| Formula | Symmetry | System | Method | Result |
|---|---|---|---|---|
| RuWO5 | I4mm | +2.25% shear strain between [100] and [001] | GGA-PBEsol | net moment 0.13 μB per atom |
| calcite-type zinc carbonate | - | under 20 GPa pressure | GGA-PBE | mean electron mass 0.75 electron masses |